Calculated properties

A Pt_{Au} center in AuCu₂In (space group #119) (1 of 9 replaced) was studied in hybrid DFT (HSE06), where its density of states within about 0.4 eV of the Fermi level equals 0.250 states/eV per atom.
Within DFT (r2SCAN), a Cᵢ⁰ center in AgSn₂ (space group #139) (Ag-rich case, periodic cell with 27 atoms) is found to have a formation energy of 3.15 eV.
Within TM, Be substituting for Si in hexagonal WSi2 (space group P6222) (1 in 18) is found to have a theoretical gap between filled and empty levels of 0.000 eV.
The (110) facet of Au₃Cu (space group #47) (4.1-Å-thick slab) was studied in DFT (r2SCAN), where its work function equals 5.24 eV.